crystal & space group & functional & formation energy [eV atom⁻¹] \\
\hline
Ir$_4$CrV$_3$Hf$_8$ & Pm$\bar{3}$m, No. 221 & DFT (PBEsol) & -0.5 \\